* Bi2Br6Cl3Cs3 (P-3m1, No. 164): r2SCAN+rVV10 energy above hull (E_hull) 0.0 meV atom⁻¹, atomisation energy per atom 3.00 eV atom⁻¹, density ρ 4.64 g cm⁻³, E_form (SOC) -1.501 eV atom⁻¹
* CuLi2O4Rh (P2/m, No. 10): r2SCAN+U P(EF) 100 %